Calculated properties

compound & symmetry & theory & result \\
\hline
Mn(IO3)2 & P21 & DFT-r2SCAN & volume 15.4 Å³ per atom \\
Sc4NiPd & F-43m & DFT-r2SCAN & field gradient Vzz (Ni) 5.67 ×10²¹ V/m²; field gradient's asymmetry (Ni) 0.00; quadrupole coupling size (Ni) 22.2 MHz; highest NQR line (Ni) 11.1 MHz; field gradient Vzz (Pd) 1.15 ×10²¹ V/m²; field gradient's asymmetry (Pd) 0.00 \\
Ni3Al2Si & Cmmm & DFT-r2SCAN & interband ε2 (0.5 eV) 21; interband ε2 (0.75 eV) 21; interband ε2 (1 eV) 16; interband ε2 (1.25 eV) 16; interband ε2 (1.5 eV) 21; interband ε2 (2 eV) 15 \\
Sc2Pt2InGa3 & Cm & DFT-r2SCAN & field gradient Vzz (In) 3.41 ×10²¹ V/m²; field gradient's asymmetry (In) 0.91; quadrupole coupling size (In) 63.7 MHz; highest NQR line (In) 9.86 MHz \\
Ni2PdAl3 & P4/mmm & DFT-r2SCAN & states at the Fermi level 0.35 per eV per atom \\
Ti2VAl3 & Cmmm & DFT-r2SCAN & formation energy -0.41 eV per atom \\
Hg2TaV2S6 & P-1 & r²SCAN+rVV10 & electrons per atom (filled shells, Hg 5d) 10; band centre from the Fermi level (filled shells, Hg 5d) -6.33 eV; electrons per atom (filled shells, Ta 5d) 3.6; electrons per atom (filled shells, V 3d) 3.7; band centre from the Fermi level (filled shells, V 3d) -2.45 eV; electrons per atom (filled shells, S 3p) 4.6 \\
K2Li2NpTe4 & C2/m & r²SCAN+rVV10 & volume 31.6 Å³ per atom \\
SrNb2O6 & P63/mcm & r²SCAN with spin–orbit coupling & valence spin splitting 0.00 meV; valence spin splitting coefficient α 0.00 eV Å; conduction spin splitting 0.00 meV; conduction spin splitting coefficient α 0.00 eV Å \\
Hf5O2N5 & Cm & DFT-r2SCAN & resistivity times mean free path along worst axis 121 ×10⁻¹⁶ Ω m² \\
La2Pt2Ga & Cmmm & DFT-r2SCAN & quadrupole coupling size (Ga) 38.2 MHz; highest NQR line (Ga) 19.3 MHz \\
HfNb15 & Pm-3m & DFT-r2SCAN & unscreened plasma energy of free electrons 7.48 eV; lowest plasmon 10.44 eV; plasmonic quality −ε1/ε2 at 633 nm 0.24; sunlight absorbed by an opaque piece 30 %; daylight through a 10 nm film 25 %; mean interband ε2 from 800 to 2500 nm 17 \\
ErRu2Si2 & I4/mmm & DFT-r2SCAN & formation energy -0.97 eV per atom \\
Ni3Pt2Cu2 & C2/m & DFT-r2SCAN & mean Bader charge (Ni) 0.25 e; mean Bader charge (Pt) -0.55 e; mean Bader charge (Cu) 0.18 e \\
TaNb4V & P4/mmm & DFT-r2SCAN & mean Bader charge (Ta) -0.10 e; mean Bader charge (Nb) -0.01 e; mean Bader charge (V) 0.14 e \\
Tl2InGaI4 & P2/m & r²SCAN+rVV10 & electrons per atom (filled shells, Ga 4s) 2.0; band centre from the valence band top (filled shells, Ga 4s) -4.18 eV; electrons per atom (filled shells, Ga 4p) 1.0; electrons per atom (filled shells, I 5p) 5.2; band centre from the valence band top (filled shells, I 5p) -2.63 eV \\
CoAuSnSe3 & Cmcm & DFT-r2SCAN & electrons per atom (filled shells, Co 3d) 7.7; band centre from the Fermi level (filled shells, Co 3d) -1.61 eV; electrons per atom (filled shells, Au 5d) 9.6; band centre from the Fermi level (filled shells, Au 5d) -4.35 eV; electrons per atom (filled shells, Sn 5s) 1.6; band centre from the Fermi level (filled shells, Sn 5s) -6.68 eV \\
Rb3InSi5O12(OH)2 & Cc & r²SCAN shifted to the HSE06 gap & onset of direct absorption at 1 per μm 6.34 eV; calculated onset above band gap 0.28 eV; onset of direct absorption at 10 per μm 7.68 eV; direct absorption at 589 nm 0.00 per μm; efficiency of an ideal solar cell 0.5 μm thick by direct absorption 0.0 % \\
C4H8N6O2 & P21/c & r²SCAN+rVV10 & mean electron effective mass 7.80 electron masses \\
BaEuH2I2 & P4mm & r²SCAN+rVV10 shifted to the HSE06 gap & refractive index at long wavelengths 2.03; electronic permittivity 4.13; refractive index at 589 nm 2.09; birefringence at long wavelengths 0.004; birefringence at 589 nm 0.012; Abbe number 20 \\
WFe2B & Cmcm & DFT-r2SCAN & states at the Fermi level 0.42 per eV per atom \\
K6IBr5 & C2/m & r²SCAN+rVV10 & calculated band gap 4.78 eV \\
KLi3Ni4F12 & Im-3 & r²SCAN+U & mean spins with what they induce (Ni) 2 μB \\
Sc4RhIn & F-43m & DFT-r2SCAN & shear modulus 37.2 GPa; Young's modulus 96.8 GPa; Poisson ratio 0.30; density 5.06 g/cm³; hydrostatic bulk modulus 80.6 GPa; universal anisotropy index 0.04 \\